compound & symmetry & method & shear modulus (Hill average) [GPa] & Young's modulus (Hill average) [GPa] & elastic constant C11 [GPa] & elastic constant C12 [GPa] & elastic constant C44 [GPa] & Poisson's ratio (Hill average) \\
\hline
Al$_2$RuZr & F-43m, No. 216 & PET-OMAD-S (machine-learned potential) & 34.23 & 95.31 & 159.5 & 141.2 & 75.83 & 0.392 \\